Computed values

With ωB97M-V//ωB97X-D3(BJ), we obtain for the gas-phase dissociative electron attachment e⁻ + AlMe2(OiPr) → AlMe2⁻ + OiPr (remark: not checked against measurements) an Eth (thermochemical, 0 K) of 4.21 eV.
Calculations on a C atom (bonded to 3 H and N; one of 3 alike) of intact adsorbed NMe3 on clean Rh(111) surface (coverage 1.01 × 10¹⁴ cm⁻²) with r2SCAN ΔSCF on r2SCAN+rVV10 geometries (remark: not checked against measurements) yield a core-level C 1s binding-energy shift (relative to C bonded to 3 H and N in gaseous NMe3, after adding the adsorbate-free surface's work function) of -0.63 eV, an initial-state part of the C 1s shift (relative to C bonded to 3 H and N in gaseous NMe3, after adding the adsorbate-free surface's work function) of 1.84 eV and a final-state (screening) part of the C 1s shift (relative to C bonded to 3 H and N in gaseous NMe3, after adding the adsorbate-free surface's work function) of -2.47 eV.
With HSE06, we obtain for substitutional H at the O site in an amorphous SiO2 stack between Mo(110) electrodes with 1.8 extra O/nm² (in a-SiO2, 9.2 Å from the outermost atomic plane of the electrode at interface 1, coordinated by 2 Si, 8.9×10¹³ cm⁻²) (remark: one site in one model) an equilibrium defect charge state at the electrode's Fermi level of 0.00 e, a Bader electrons gained by the electrode from the defect of -0.01, a distance from the H atom to its nearest bonded neighbour, Si of 1.45 angstrom and a Q_Bader(H) of -0.68 e.
Calculations on the reaction ZnCl* + F* → ZnFCl(g) at the added Zn atom (originally bonded to 5 F) on ZnF2(110) with one added ZnF2 unit (surface unit cell of 1.65 nm²) with RPBE//r2SCAN+rVV10 (remark: not checked against measurements) yield an E_des(etch product) of 0.43 eV.
With r2SCAN with HSE06 band edges, we obtain for Mg on Si's site in Si2ON2 [Cmc21] (remark: a charge may not be stable; an unsure finite-size correction; the carriers may be the host's own; the host's gap may be too narrow; the carriers probably lie mostly on the host's atoms) a (+4/+2) CTL above the VBM of 0.30 eV and a (+4/+2) CTL below the CBM of 6.31 eV.
Calculations on Sb [#221] (geometry optimized at the r²SCAN level) with HSE06 + Boltzmann transport with a constant mean free path (remark: not checked against measurements; without dispersion, so weakly bound layers or chains may lie too far apart; the lattice has imaginary phonons at 295 K in one or more functionals) yield an orbital contribution to the transverse MR ratio (3-axis avg., B·λ = 100 T·nm) of 0.93 %, an orbital contribution to the transverse MR ratio (3-axis avg., B·λ = 1000 T·nm) of 24 %, an ordinary (orbital) longitudinal magnetoresistance averaged over three axes at a field–mean-free-path product of 100 T nm of 0.17 % and an ordinary (orbital) longitudinal magnetoresistance averaged over three axes at a field–mean-free-path product of 1000 T nm of 4.2 %.
With r2SCAN+rVV10, we obtain for a gain peak (mostly the O-H stretch of OH bonded to Hf) in the infrared difference spectrum (after less before, reacting groups only, field normal to the surface, 20 cm-1 line width) of the step Hf-O-H* + SiH3(NiPr2) → Hf-O-SiH3* + HNiPr2 (earlier: HfCl4 binds at O-H and loses Cl as HCl, then H2O replaces the grafted group's Cl with OH, releasing HCl (three times)) on α-cristobalite SiO2(101) with 4.9 single silanols per nm² (1.6 nm² cell) (remark: such values missed their lab check in r2SCAN+rVV10; the product may have lower forms) an ω_harm of 3820 cm⁻¹.
With PBEsol ΔSCF on r2SCAN+rVV10 geometries, we obtain for a surface Al atom (bonded to 6 Ni and 3 Al, and to O of the adsorbate; 0.2 Å above the adsorbate-free surface's top heavy atom) beside intact adsorbed MoOCl4 on clean NiAl(110) (coverage 1.08 × 10¹⁴ cm⁻²) (remark: its lab check passed, but had no case like this; may be in another magnetic state; its calibration, in a metal, may not carry over; at best metastable, as a reacted form is lower) an Al 2p3/2 core-electron binding energy (CEBE) from EF on a scale anchored to one measured line of 72.77 eV.
Calculations on LuPtGe [Pnma] (r2SCAN structure, axes b < a < c) with r2SCAN yield a G/A (ballistic) across (001) of 0.327 ×10¹⁵ S/m², a G/A (ballistic) across (100) of 0.391 ×10¹⁵ S/m², a G/A (ballistic) across (010) of 0.559 ×10¹⁵ S/m², a G/A (ballistic) across (110) of 0.509 ×10¹⁵ S/m², a G/A (ballistic) across (101) of 0.367 ×10¹⁵ S/m² and a G/A (ballistic) across (011) of 0.515 ×10¹⁵ S/m².
With r2SCAN+rVV10, we obtain for a surface O atom (bonded to 3 Al; 2.4 Å below the surface's top heavy atom; one of 14 alike) of hydroxylated α-Al2O3(0001) surface with 5.1 terminal and 5.1 bridging OH groups per nm² a min. O-Al bond distance of 1.75 angstrom and a maximum O–Al bond length of 1.87 angstrom.
Calculations on the dissociative (e,2e) reaction of gas-phase SiHBr3 leading to neutral SiBr3 and the H⁺ ion with r2SCAN-D4//ωB97X-D3(BJ) (remark: not checked against measurements) yield an Eth (thermochemical, 0 K) of 17.12 eV.
Calculations on a substrate-free Hf0.5Zr0.5O2 film with a thickness of 8 cation layers, cut parallel to the (011) plane of the polar Pca21 crystal (polar axis along c, alternating Hf/Zr layers, substitution of 2 F for one O, 1 per face per 37 Å² cell, face polarity labels taken from the as-cut slab) with r2SCAN+rVV10 (remark: not checked against measurements; the film left that phase as it relaxed, and what it became depends on the search) yield a mean bond length of F bound to 1 cation (at the polarization's negative face) of 1.91 Å, a mean Bader charge of F bound to 1 cation (at the polarization's negative face) of -0.70 e, a mean bond length of fluorine with 2 cation neighbours on the negatively polarised face of 2.17 angstrom, a mean Bader charge qB of fluorine with 2 cation neighbours at the negatively polarised face of -0.79 e, a mean bond length of oxygen with 3 cation neighbours on the negatively polarised face of 2.11 angstrom and a mean Bader charge qB of oxygen with 3 cation neighbours at the negatively polarised face of -1.30 e.
With ωB97M-V/SMD//B3LYP-D4 with 12 explicit outer waters, we obtain for aqueous [Ni(CHN4)(H2O)5]⁺ (octahedral, triplet, ligand bound by 1 ring N; ligand, in any protonation state: tetrazolate) a sum of IAO charges on the outer-shell water molecules of 0.26 e.
Calculations on the gas-phase reaction HfCl4 + Si(NH2)3 → HfCl3 + SiCl(NH2)3 (second reactant: a molecular model of a K centre, which is a threefold Si with an unpaired electron; surface modeled: silicon nitride) with PW6B95-D3(BJ)//ωB97X-D3(BJ) (remark: not checked against measurements; the saddle lies below the separated products; another of the model's groups binds in the highest saddle, which may lie too low; strong spin-orbit coupling is left out) yield a Δ‡H at 298 K (doublet PES, referenced to separated reactants) of -74.2 kJ/mol.
With scalar-relativistic PBE0, we obtain for the B + Tl system (two neutral atoms in free space) (lowest electronic state found, head-on collision, vs. center-of-mass energy) (remark: not checked against measurements; lacks spin-orbit coupling, which matters here) a distance of closest approach at 1 eV of 1.686 angstrom, a distance of closest approach at 3 eV of 1.574 angstrom, a distance of closest approach at 10 eV of 1.369 angstrom, a distance of closest approach at 30 eV of 1.131 angstrom and a distance of closest approach at 100 eV of 0.865 angstrom.
With r2SCAN + T-matrix and Boltzmann transport, we obtain for a Be-for-In substitution in c-In2O3 (Be displaced from the C2 In site on relaxation, q = -1, without phonon-carrier scattering, 1×10²⁰ defects/cm³) (remark: this method missed its lab check on dopants that give free carriers; the defect's scattering is probably a little low) a lattice thermal conductivity suppression (1 − κL/κL,0) at 300 K of 16 % and a defect contribution to the thermal resistivity at 300 K of 14 m K/kW.